r2SCAN ΔSCF on r2SCAN+rVV10 geometries predicts that a surface Mo atom (bonded to 10 Mo, and to C of the adsorbate; level with the adsorbate-free surface's top heavy atom) beside intact adsorbed Pt(MeCp)Me3 on bare Mo(110) slab (areal coverage of 0.89 per square nanometer) (remark: its lab check passed, but had no case like this; partly dissociated, with a bond stretched by over 18%) has a Mo 3d5/2 core-level binding energy relative to EF (calibrated against one experimental peak) of 227.73 eV, a Mo 3d5/2 core-level shift with respect to the substrate line of -0.17 eV, a Mo 3d5/2 BE shift from the substrate line (initial-state part only) of -0.09 eV and a core-hole screening contribution to the Mo 3d5/2 BE shift relative to the substrate signal of -0.08 eV.